r²SCAN run on SnPd2Na2 (#166) finished: magnetization M = 0.00 μB per atom
r²SCAN run on Ta2Pb2Ba3O12 (#123) finished: magnetization M = 0.00 μB per atom
r²SCAN run on YIn2N3 (Cmc21) finished: magnetization M = 0.00 μB per atom
GGA-PBEsol run on Cr3N (#182) finished: magnetization M = 0.00 μB per atom
r2SCAN+rVV10 run on MgLu2Se4 (#12) finished: magnetization M = 0.00 μB per atom
r²SCAN run on MnLaO3 (#74) finished: magnetization M = 0.80 μB per atom
r²SCAN run on Ba3BeMn2O6 (C2) finished: magnetization M = 0.00 μB per atom
r²SCAN run on MnNa8O (#164) finished: magnetization M = 0.00 μB per atom
r2SCAN+U run on FeVO3F (Cc) finished: magnetization M = 0.00 μB per atom
r2SCAN+U run on CoLiF4 (#14) finished: magnetization M = 0.00 μB per atom
r²SCAN run on Nb3Cu2S6 (#8) finished: magnetization M = 0.00 μB per atom
r²SCAN run on Fe4ThYGe4 (#123) (remark: the magnetic order is undecided) finished: magnetization M = 0.00 μB per atom
r²SCAN run on Be6Cr6Hf (#71) finished: magnetization M = 0.00 μB per atom
GGA-PBE run on Be4SiN4 (P-43m) finished: magnetization M = 0.00 μB per atom
GGA-PBE run on PbCe3B (#221) finished: magnetization M = 0.47 μB per atom
HSEsol run on Ba3CsGeCl3 (#221) finished: magnetization M = 0.00 μB per atom